Calculated properties

When AgInTe$_2$ (P2$_1$) is calculated with DFT-r2SCAN, the ΔH$_f$ is -0.3 eV/atom. Experiment gives AgInTe2 (I-42d) a formation enthalpy of -123 kJ/mol, or -0.3187 eV/atom.
When CdHg$_2$Zn$_3$Te$_6$ (P31m) is calculated with DFT-PBEsol, the ΔH$_f$ is -0.3 eV/atom.
When La$_2$RuFeSi$_4$ (Amm2) is calculated with MACE-MPA-0 (machine-learned potential), the ΔH$_f$ is -0.8 eV/atom.
When Y$_2$SSe$_2$ (C2/m) is calculated with PET-MAD-S 1.6 (machine-learned potential), the ΔH$_f$ is -2.3 eV/atom.
We ran PBEsol+D3(BJ) on MgAs$_2$O$_6$ (P$\bar{3}$1m) (remark: doubtful: it includes the strain energy of another functional's geometry) and found that its ΔH$_f$ is -1.8 eV/atom.
When Al$_2$Ga$_4$SeS$_5$ (Cm) is calculated with PBEsol+D3(BJ) (remark: doubtful: it includes the strain energy of another functional's geometry), the ΔH$_f$ is -0.7 eV/atom.
We ran r²SCAN+SOC on B5N2P2As (I-4m2) and found that its ΔH$_f$ is -0.2 eV/atom.
We ran r²SCAN+D3(BJ) on ordered ScIn$_2$Te$_{1.5}$S$_{2.5}$ (Pm) and found that its ΔH$_f$ is -1.0 eV/atom.
When HfAgZn (P-6m2) is calculated with DFT-HSE06 (remark: doubtful: it includes the strain energy of another functional's geometry), the ΔH$_f$ is 0.0 eV/atom.
When RuIrO$_4$ (I4$_1$md) is calculated with OFR2 (remark: doubtful: it includes the strain energy of another functional's geometry), the ΔH$_f$ is -1.1 eV/atom.
We ran DFT-r2SCAN on CaMgTe2Mo2O12 (P-4) (remark: doubtful: it includes the strain energy of another functional's geometry) and found that its ΔH$_f$ is -2.1 eV/atom.
When Cr12FeRu2 (I4/m) is calculated with PET-OMat-S (machine-learned potential), the ΔH$_f$ is 0.1 eV/atom.
When ordered BiSe$_{1.75}$S$_{0.25}$ (Cm) is calculated with rMS-RPBEl (remark: doubtful: it includes the strain energy of another functional's geometry), the ΔH$_f$ is -0.2 eV/atom.
When ZrVN$_2$ (P3m1) is calculated with DFT (LDA), the ΔH$_f$ is -1.9 eV/atom.
We ran vdW-DF-cx on PtNiZn$_3$ (C2/c) (remark: doubtful: it includes the strain energy of another functional's geometry) and found that its ΔH$_f$ is -0.4 eV/atom.
When Pd5AgSn3 (P63/mcm) is calculated with DFT-HSE06 (remark: doubtful: it includes the strain energy of another functional's geometry), the ΔH$_f$ is -0.6 eV/atom.
We ran r²SCAN+SOC on Au4Ag4Sn (I4/mmm) (remark: doubtful: it includes the strain energy of another functional's geometry) and found that its ΔH$_f$ is 0.0 eV/atom.
When Na$_3$AgAu$_2$C$_6$ (C2/m) is calculated with MS-PBEl, the ΔH$_f$ is 0.3 eV/atom.
We ran HSE06+D3(BJ) on CuAsO2 (P-1) (remark: doubtful: it includes the strain energy of another functional's geometry) and found that its ΔH$_f$ is -0.8 eV/atom.
When Ca$_2$N$_2$I (C2/c) is calculated with optPBE-vdW (remark: doubtful: it includes the strain energy of another functional's geometry), the ΔH$_f$ is -1.2 eV/atom.
When CdHg$_3$BeSTe$_4$ (Pm) is calculated with PET-OMAD-S (machine-learned potential), the ΔH$_f$ is -0.2 eV/atom.
When Ti$_4$GaC$_2$Se (P$\bar{6}$m2) is calculated with DFT-r2SCAN, the ΔH$_f$ is -1.0 eV/atom.
We ran r²SCAN+rVV10+SOC on a sheet of Mo5S7SeTe2 (Cm) (1 layer) (remark: doubtful: it includes the strain energy of another functional's geometry) and found that its ΔH$_f$ is -0.8 eV/atom.
We ran MACE-MPA-0 (machine-learned potential) on HfMoSi (P$\bar{6}$2m) and found that its ΔH$_f$ is -0.7 eV/atom.